First-principles data

SnGe2STe2 (space group P3m1), Pb substituting for Ge (next to 3 S and 3 Te), 1 in 8 by GGA-PBEsol => substitutional energy -0.38 eV
orthorhombic Hg3SeTe2 (space group Imm2), Zn replacing Hg (ZnHg) (next to 2 Se and 2 Te), site fraction 1/15 by vdW-DF (remark: doubtful: it includes the strain energy of another functional's geometry) => substitutional energy -0.64 eV
tetragonal SrTiO3, K replacing Sr (KSr), site fraction 1/8 by GGA-PBEsol => substitutional energy 4.45 eV
RuCu3Zn4 (space group P4/mmm), Ag substituting for Zn, 1 in 16 by OFR2 (remark: doubtful: it includes the strain energy of another functional's geometry) => substitutional energy 0.63 eV
monoclinic CdZn5S3Se3 (space group Cm), Li replacing Zn (LiZn) (site 3 of 5), site fraction 1/15 by optPBE-vdW (remark: doubtful: it includes the strain energy of another functional's geometry) => substitutional energy 0.08 eV
tetragonal Hf4Mn (space group I4/m), Zr replacing Hf (ZrHf), site fraction 1/20 by r²SCAN => substitutional energy 0.05 eV
orthorhombic RbBaBr3 (space group Pmmn), Sr replacing Rb (SrRb), site fraction 1/6 by LDA (remark: doubtful: it includes the strain energy of another functional's geometry) => substitutional energy 0.50 eV
chalcostibite CuSbS2, Ti replacing Cu (TiCu), site fraction 1/8 by r²SCAN => substitutional energy -0.55 eV